Calculations on Hhfac adsorbed on Rh(111) (Hhfac: hexafluoroacetylacetone (enol)) with rev-vdW-DF2 (remark: this method missed its lab check on binding energies) yield a harmonic free energy of adsorption at 10 Pa (200 °C) of -0.41 eV, a harmonic free energy of adsorption at 10 Pa (300 °C) of -0.10 eV and a harmonic free energy of adsorption at 10 Pa (400 °C) of 0.20 eV.

With ωB97M-V//ωB97X-D3(BJ), we obtain for the gas-phase ion-pair formation e⁻ + i-C4H10 → tBu⁺ + H⁻ + e⁻ (parent molecule: isobutane) (remark: not checked against measurements) a thermochemical threshold energy at 0 K of 9.90 eV.

With DD-RSH-CAM, we obtain for Ti on Ge's site in diamond-cubic Ge (space group Fd-3m) (remark: a further charge may be stable; this method missed its lab check) a highest stable charge of 0.00 e.

Calculations on a surface O atom (bonded to H and 2 Al, and to Mo of the adsorbate; donating 2 H bonds to O; level with the adsorbate-free surface's top heavy atom; one of 2 alike) beside the adsorbed product of the step O-H* + MoOCl4 → O-MoOCl3* + HCl on hydroxylated (0001) surface of α-Al2O3 with a bridging OH density of 15.3 nm⁻² (coverage 0.73 × 10¹⁴ cm⁻²) with PBEsol ΔSCF on r2SCAN+rVV10 geometries (remark: its lab check passed, but had no case like this; the product may have lower forms) yield a core-level O 1s binding energy (from the vacuum level of the adsorbate-free surface, calibrated to one measured line) of 535.94 eV and a core-level O 1s binding-energy shift (relative to the substrate's own line) of 1.60 eV.

Calculations on the gas-phase reaction PH2(CF3) → PH2 + CF3 with a collision-limit estimate on CCSD(T)//PBE0-D3(BJ) (remark: not checked against measurements) yield a log10 of an upper bound on the high-pressure rate constant in s⁻¹ (200 °C) of -14.6, a log10 of an upper bound on the high-pressure rate constant in s⁻¹ (300 °C) of -8.8 and a log10 of an upper bound on the high-pressure rate constant in s⁻¹ (400 °C) of -4.8.

With r2SCAN-D4//ωB97X-D3(BJ), we obtain for the RuF⁻ + Cl dissociation channel of electron attachment to an isolated RuFCl molecule (remark: not checked against measurements) a thermochemical threshold energy at 0 K of 3.05 eV.

With PBEsol, we obtain for the band of the antisymmetric N-C stretch of CH3 bonded to N (mixed with the skeletal bend at Si bonded to two C and two N; one mode per cell) at the reacting site after the step N-H* + SiMe2(NMe2)2 → N-SiMe2(NMe2)* + HNMe2 on β-Si3N4(0001) covered with NH2 (6.0 nm⁻²) and NH (6.0 nm⁻²) (supercell cross-section 1.5 nm²) (remark: not checked against measurements; the product may have lower forms) an infrared intensity (per cell, field normal to the surface) of 3.0 km/mol.

Calculations on Ir_i in baddeleyite-type HfO2 (total spin moment of 1 μB in the +2 charge state and 0 μB in the +1 charge state) with HISS (remark: the host also self-traps holes; such values missed their lab check) yield a vertical emission energy if radiative (hole capture at charge +1) of 2.04 eV and a vertical photoionization energy (hole release from charge +2) of 4.05 eV.

With r2SCAN+rVV10, we obtain for MgO in the rock-salt structure with Be occupying 3 of the 16 Mg sites in the cell (space group Cm, lowest-energy configuration sampled, fully relaxed at zero pressure) (remark: not checked against measurements) an effective coordination number of Be of 3, a largest displacement of Be from its ideal site of 0.70 Å and a largest displacement of O from its ideal site of 0.23 Å.

Calculations on thermal ALD of iridium on the Ir(111) surface by exposure to dicarbonyl(ethylcyclopentadienyl)iridium(I), O2 and H2 in that order (doses: 10 Pa for 2 s then 100 Pa for 10 s then 100 Pa for 10 s, with 5 s purges) with a mean-field microkinetic model on rev-vdW-DF2 (worse than guessing on published processes) (remark: this model missed its lab check; the precursor already loosens a ligand as it lands; the model has no sink for the precursor's carbon, so any that stays limits growth; no growth of Ir, with solid C favoured; that may be false, as this functional puts deposition too far uphill) yield a net Ir growth per cycle (100 °C) of 0.00 atoms/nm².

Calculations on the fcc Rh(111) / ~20 Å melt-quenched TaN / fcc Rh(111) junction (lowest-energy one of 3 small samples, layers from the bottom up, close-packed rows in parallel, electrodes twinned) with RPBE (remark: the same calculation in r2SCAN missed its lab check; a learned potential made the glass) yield a rigid work of separation (at the weakest rigid cut) of 2.88 J/m², a relaxed work of separation (at the weakest rigid cut) of 2.68 J/m², a rigid work of separation (between the lower Rh and the TaN) of 4.99 J/m² and a rigid work of separation (between the TaN and the upper Rh) of 5.01 J/m².

With ωB97M-V//ωB97X-D3(BJ), we obtain for the gas-phase dissociation RhCp(CO)(PF3)⁺ → RhCp(PF3) + CO⁺ (remark: not checked against measurements; a ground state's spin is unsure) a dissociation energy at 0 K of 9.09 eV.

Calculations on Mo(PhEt)2 adsorbed on Mo(110) precovered with 9.1 H per nm² (1.75 nm² cell, PhEt: ethylbenzene) with RPBE//rev-vdW-DF2 (remark: the same calculation in rev-vdW-DF2 missed its lab check on clean surfaces) yield an adsorption energy (negative if bound) of 0.60 eV and a change in adsorption energy from the clean surface (positive if weaker) of 0.38 eV.

With PBEsol, we obtain for wurtzite ZnO with Mg on 58.3% of the cation sites (stress-free, one quasi-random Mg28Zn20O48 cell, single domain) (remark: the same calculation in r2SCAN+rVV10 missed its lab check) a piezoelectric constant d33 of 19.3 pm/V, a piezoelectric constant d31 of -8.4 pm/V, a piezoelectric constant d15 of -9.7 pm/V and a piezoelectric constant d33,f of a clamped film (along c) of 9.31 pm/V.

With RPBE on r2SCAN+rVV10 geometries, we obtain for a ferroelectric Pca2_1 ZrO2(001) film sandwiched between V(110) electrodes under short-circuit conditions (8 cation layers thick, bcc V strained to match the film, single domain with abrupt interfaces, polarization relative to cubic fluorite) (remark: not checked against measurements; a band edge is near the Fermi level in r2SCAN+rVV10, so carriers may spill into the film) an out-of-plane electric field in the film (negative if it opposes the polarization) of -3.1 MV/cm.

With rev-vdW-DF2, we obtain for adsorbed CH3CNHC on Ru(10-15) (remark: this method missed its lab check) a formation energy (against CH4(g), NH3(g) and H2(g)) of 2.08 eV.